Computed values

Compound; Symmetry; Functional; Remark; Formation energy [eV/atom]; measured
MgCu3S2Se2; P3m1; PET-OMAD-S (machine-learned potential); -; -0.36; -
LaYTi2O6; Fm-3m, No. 225; r2SCAN; doubtful: it includes the strain energy of another functional's geometry; -3.40; -
GaIn2P3; Cmcm, No. 63; vdW-DF-C09; doubtful: it includes the strain energy of another functional's geometry; 0.06; -
Rb2PbCl6; Fm-3m, No. 225; PBEsol; -; -1.35; formation enthalpy -1293 kJ/mol (single crystal, 298 K)